We ran detailed balance with unit sticking on optB88-vdW//rev-vdW-DF2 on SiF3CH3 adsorbed on the Ru (0001) facet (remark: the same calculation in rev-vdW-DF2 missed its lab check on binding energies) and found that its log10 of the rate constant for desorption in s⁻¹ at 200 °C is 11.6, its log10 of the rate constant for desorption in s⁻¹ at 300 °C is 12.2 and its log10 of the rate constant for desorption in s⁻¹ at 400 °C is 12.5.
We ran detailed balance with unit sticking on r2SCAN+rVV10//rev-vdW-DF2 on SiI3CH3 on Si-terminated h-MoSi2(10-11) (remark: the same calculation in rev-vdW-DF2 missed its lab check on binding energies) and found that its log10 of the rate constant for desorption in s⁻¹ at 200 °C is 10.4, its log10 of the rate constant for desorption in s⁻¹ at 300 °C is 11.6 and its log10 of the rate constant for desorption in s⁻¹ at 400 °C is 12.4.
When Mo(C6H6)2 adsorbed on the Mo (111) facet is calculated with detailed balance with unit sticking on optB88-vdW//rev-vdW-DF2 (remark: the same calculation in rev-vdW-DF2 missed its lab check on binding energies), the log10 of the rate constant for desorption in s⁻¹ at 200 °C is 1.5, the log10 of the rate constant for desorption in s⁻¹ at 300 °C is 4.1 and the log10 of the rate constant for desorption in s⁻¹ at 400 °C is 5.8.
We ran detailed balance with unit sticking on RPBE//rev-vdW-DF2 on CH2CHCHCO adsorbed on Rh(211) (remark: the same calculation in rev-vdW-DF2 missed its lab check on binding energies) and found that its log10 of the rate constant for desorption in s⁻¹ at 200 °C is 2.3, its log10 of the rate constant for desorption in s⁻¹ at 300 °C is 5.2 and its log10 of the rate constant for desorption in s⁻¹ at 400 °C is 7.3.
When Al(CH3CH(CH2)CH3)2Cl adsorbed on Al/Rh-terminated RhAl(110) is calculated with detailed balance with unit sticking on r2SCAN+rVV10//rev-vdW-DF2 (remark: the same calculation in rev-vdW-DF2 missed its lab check on binding energies; an adsorbate has partly split), the log10 of the rate constant for desorption in s⁻¹ at 200 °C is -7.1, the log10 of the rate constant for desorption in s⁻¹ at 300 °C is -2.6 and the log10 of the rate constant for desorption in s⁻¹ at 400 °C is 0.6.
When SiH3N(C(CH3)(NCH(CH3)2))(CH(CH3)2) adsorbed on Ni-terminated δ-Ni2Si(100) (axes b < a < c) is calculated with detailed balance with unit sticking on r2SCAN+rVV10//rev-vdW-DF2 (remark: the same calculation in rev-vdW-DF2 missed its lab check on binding energies), the log10 of the rate constant for desorption in s⁻¹ at 200 °C is -13.8, the log10 of the rate constant for desorption in s⁻¹ at 300 °C is -7.9 and the log10 of the rate constant for desorption in s⁻¹ at 400 °C is -3.8.
We ran detailed balance with unit sticking on optB88-vdW//rev-vdW-DF2 on HMe-amd adsorbed on Si-terminated NiSi2(111) (HMe-amd: N,N'-dimethylacetamidine) (remark: the same calculation in rev-vdW-DF2 missed its lab check on binding energies) and found that its log10 of the rate constant for desorption in s⁻¹ at 200 °C is 3.1, its log10 of the rate constant for desorption in s⁻¹ at 300 °C is 5.7 and its log10 of the rate constant for desorption in s⁻¹ at 400 °C is 7.5.
We ran detailed balance with unit sticking on optB88-vdW//rev-vdW-DF2 on SiH3N(CH3)2 adsorbed on Si-terminated IrSi(011) (axes b < a < c) (remark: the same calculation in rev-vdW-DF2 missed its lab check on binding energies; a pose with a barely broken bond is lower; some starts fell apart, so it may be short-lived) and found that its log10 of the rate constant for desorption in s⁻¹ at 200 °C is 2.9, its log10 of the rate constant for desorption in s⁻¹ at 300 °C is 5.5 and its log10 of the rate constant for desorption in s⁻¹ at 400 °C is 7.2.
We ran detailed balance with unit sticking on optB88-vdW//rev-vdW-DF2 on CH2NH adsorbed on the Ni (111) facet (remark: the same calculation in rev-vdW-DF2 missed its lab check on binding energies) and found that its log10 of the rate constant for desorption in s⁻¹ at 200 °C is 4.8, its log10 of the rate constant for desorption in s⁻¹ at 300 °C is 7.0 and its log10 of the rate constant for desorption in s⁻¹ at 400 °C is 8.5.
When Al(EtCp)Cl2 adsorbed on Al-terminated RuAl(100) is calculated with detailed balance with unit sticking on optB88-vdW//rev-vdW-DF2 (remark: the same calculation in rev-vdW-DF2 missed its lab check on binding energies), the log10 of the rate constant for desorption in s⁻¹ at 200 °C is -9.0, the log10 of the rate constant for desorption in s⁻¹ at 300 °C is -4.1 and the log10 of the rate constant for desorption in s⁻¹ at 400 °C is -0.7.
We ran detailed balance with unit sticking on optB88-vdW//rev-vdW-DF2 on the Ti(CH3CH(CH3)O)4 surface species on the Al-terminated (110) face of Al3Ti (remark: the same calculation in rev-vdW-DF2 missed its lab check on binding energies) and found that its log10 of the rate constant for desorption in s⁻¹ at 200 °C is -12.9, its log10 of the rate constant for desorption in s⁻¹ at 300 °C is -6.6 and its log10 of the rate constant for desorption in s⁻¹ at 400 °C is -2.2.
We ran detailed balance with unit sticking on optB88-vdW//rev-vdW-DF2 on Ti(CH3)Cl3 on N/Ti-terminated TiN(100) (remark: the same calculation in rev-vdW-DF2 missed its lab check on binding energies) and found that its log10 of the rate constant for desorption in s⁻¹ at 200 °C is -18.3, its log10 of the rate constant for desorption in s⁻¹ at 300 °C is -11.9 and its log10 of the rate constant for desorption in s⁻¹ at 400 °C is -7.3.
When Hacac adsorbed on Si-terminated PtSi(011) (axes b < a < c) (Hacac: acetylacetone (enol)) is calculated with detailed balance with unit sticking on r2SCAN+rVV10//rev-vdW-DF2 (remark: the same calculation in rev-vdW-DF2 missed its lab check on binding energies), the log10 of the rate constant for desorption in s⁻¹ at 200 °C is -6.1, the log10 of the rate constant for desorption in s⁻¹ at 300 °C is -1.8 and the log10 of the rate constant for desorption in s⁻¹ at 400 °C is 1.2.
We ran detailed balance with unit sticking on RPBE//rev-vdW-DF2 on Al(CH3)I2 adsorbed on Al-terminated Al3Ta(110) (remark: the same calculation in rev-vdW-DF2 missed its lab check on binding energies) and found that its log10 of the rate constant for desorption in s⁻¹ at 200 °C is 5.8, its log10 of the rate constant for desorption in s⁻¹ at 300 °C is 7.8 and its log10 of the rate constant for desorption in s⁻¹ at 400 °C is 9.2.
When SiFI3 adsorption on Si-terminated MnP-type RhSi(011), axes ordered b < a < c is calculated with detailed balance with unit sticking on optB88-vdW//rev-vdW-DF2 (remark: the same calculation in rev-vdW-DF2 missed its lab check on binding energies; some starts fell apart, so it may be short-lived), the log10 of the rate constant for desorption in s⁻¹ at 200 °C is 7.4, the log10 of the rate constant for desorption in s⁻¹ at 300 °C is 9.0 and the log10 of the rate constant for desorption in s⁻¹ at 400 °C is 10.1.
When PH3 adsorbed on Cu(111) is calculated with detailed balance with unit sticking on rev-vdW-DF2 (remark: this method missed its lab check on binding energies), the log10 of the rate constant for desorption in s⁻¹ at 200 °C is 7.4, the log10 of the rate constant for desorption in s⁻¹ at 300 °C is 8.7 and the log10 of the rate constant for desorption in s⁻¹ at 400 °C is 9.5.
When surface-bound WF6 on silicon-terminated tetragonal WSi2(112) is calculated with detailed balance with unit sticking on r2SCAN+rVV10//rev-vdW-DF2 (remark: the same calculation in rev-vdW-DF2 missed its lab check on binding energies), the log10 of the rate constant for desorption in s⁻¹ at 200 °C is 0.5, the log10 of the rate constant for desorption in s⁻¹ at 300 °C is 3.0 and the log10 of the rate constant for desorption in s⁻¹ at 400 °C is 4.7.
We ran detailed balance with unit sticking on rev-vdW-DF2 on WOBr adsorbed on the W (110) facet (remark: this method missed its lab check on binding energies) and found that its log10 of the rate constant for desorption in s⁻¹ at 200 °C is -52.1, its log10 of the rate constant for desorption in s⁻¹ at 300 °C is -39.8 and its log10 of the rate constant for desorption in s⁻¹ at 400 °C is -31.1.
When SiH3CH3 adsorbed on the silicon-terminated (021) face of the C49 polymorph of TiSi2 (a axis shortest, b axis longest) is calculated with detailed balance with unit sticking on rev-vdW-DF2 (remark: this method missed its lab check on binding energies), the log10 of the rate constant for desorption in s⁻¹ at 200 °C is 12.5, the log10 of the rate constant for desorption in s⁻¹ at 300 °C is 12.9 and the log10 of the rate constant for desorption in s⁻¹ at 400 °C is 13.2.
We ran detailed balance with unit sticking on r2SCAN+rVV10//rev-vdW-DF2 on NiF2 on Ni/Si-terminated NiSi(111) (remark: the same calculation in rev-vdW-DF2 missed its lab check on binding energies; some starts fell apart, so it may be short-lived) and found that its log10 of the rate constant for desorption in s⁻¹ at 200 °C is -28.7, its log10 of the rate constant for desorption in s⁻¹ at 300 °C is -20.8 and its log10 of the rate constant for desorption in s⁻¹ at 400 °C is -15.2.
When CH3CHO adsorbed on Al/Co-terminated CoAl(110) is calculated with detailed balance with unit sticking on rev-vdW-DF2 (remark: this method missed its lab check on binding energies), the log10 of the rate constant for desorption in s⁻¹ at 200 °C is 2.1, the log10 of the rate constant for desorption in s⁻¹ at 300 °C is 4.9 and the log10 of the rate constant for desorption in s⁻¹ at 400 °C is 6.8.
We ran detailed balance with unit sticking on r2SCAN+rVV10//rev-vdW-DF2 on adsorbed Al(CH3CH(CH2)CH3)2Br on the Al–Sc-terminated (111) surface of Al3Sc (remark: the same calculation in rev-vdW-DF2 missed its lab check on binding energies) and found that its log10 of the rate constant for desorption in s⁻¹ at 200 °C is -1.8, its log10 of the rate constant for desorption in s⁻¹ at 300 °C is 1.8 and its log10 of the rate constant for desorption in s⁻¹ at 400 °C is 4.3.
We ran detailed balance with unit sticking on rev-vdW-DF2 on CH3 adsorbed on the Ir (111) facet (remark: this method missed its lab check on binding energies) and found that its log10 of the rate constant for desorption in s⁻¹ at 200 °C is -6.7, its log10 of the rate constant for desorption in s⁻¹ at 300 °C is -2.8 and its log10 of the rate constant for desorption in s⁻¹ at 400 °C is -0.1.
When AlH2Cl adsorbed on Al-terminated θ-CuAl2(001) is calculated with detailed balance with unit sticking on r2SCAN+rVV10//rev-vdW-DF2 (remark: the same calculation in rev-vdW-DF2 missed its lab check on binding energies), the log10 of the rate constant for desorption in s⁻¹ at 200 °C is -4.4, the log10 of the rate constant for desorption in s⁻¹ at 300 °C is -0.8 and the log10 of the rate constant for desorption in s⁻¹ at 400 °C is 1.8.
When SiF2 on Co/Si-terminated CoSi2(110) is calculated with detailed balance with unit sticking on RPBE//rev-vdW-DF2 (remark: the same calculation in rev-vdW-DF2 missed its lab check on binding energies), the log10 of the rate constant for desorption in s⁻¹ at 200 °C is 1.6, the log10 of the rate constant for desorption in s⁻¹ at 300 °C is 4.2 and the log10 of the rate constant for desorption in s⁻¹ at 400 °C is 6.0.
We ran detailed balance with unit sticking on rev-vdW-DF2 on CH3CH2CH3 adsorbed on Al/Ir-terminated IrAl(110) (remark: this method missed its lab check on binding energies) and found that its log10 of the rate constant for desorption in s⁻¹ at 200 °C is 11.7, its log10 of the rate constant for desorption in s⁻¹ at 300 °C is 12.3 and its log10 of the rate constant for desorption in s⁻¹ at 400 °C is 12.6.
When Si-terminated TiSi(210) (lattice constants b < c < a) with adsorbed C2H6 is calculated with detailed balance with unit sticking on r2SCAN+rVV10//rev-vdW-DF2 (remark: the same calculation in rev-vdW-DF2 missed its lab check on binding energies), the log10 of the rate constant for desorption in s⁻¹ at 200 °C is 11.0, the log10 of the rate constant for desorption in s⁻¹ at 300 °C is 11.6 and the log10 of the rate constant for desorption in s⁻¹ at 400 °C is 12.0.
When CoI2 on Co/Si-terminated CoSi(100) is calculated with detailed balance with unit sticking on r2SCAN+rVV10//rev-vdW-DF2 (remark: the same calculation in rev-vdW-DF2 missed its lab check on binding energies; the slab's lower magnetic state isn't used), the log10 of the rate constant for desorption in s⁻¹ at 200 °C is -23.8, the log10 of the rate constant for desorption in s⁻¹ at 300 °C is -16.5 and the log10 of the rate constant for desorption in s⁻¹ at 400 °C is -11.4.
When CH3CH2CH2CH3 adsorbed on Si-terminated NbSi2(10-12) is calculated with detailed balance with unit sticking on rev-vdW-DF2 (remark: this method missed its lab check on binding energies), the log10 of the rate constant for desorption in s⁻¹ at 200 °C is 11.6, the log10 of the rate constant for desorption in s⁻¹ at 300 °C is 12.2 and the log10 of the rate constant for desorption in s⁻¹ at 400 °C is 12.5.
When Ru(C6H6)(chd) adsorbed on Ru/Si-terminated CsCl-type RuSi(110) (chd: 1,3-cyclohexadiene) is calculated with detailed balance with unit sticking on optB88-vdW//rev-vdW-DF2 (remark: the same calculation in rev-vdW-DF2 missed its lab check on binding energies), the log10 of the rate constant for desorption in s⁻¹ at 200 °C is 8.3, the log10 of the rate constant for desorption in s⁻¹ at 300 °C is 9.9 and the log10 of the rate constant for desorption in s⁻¹ at 400 °C is 11.0.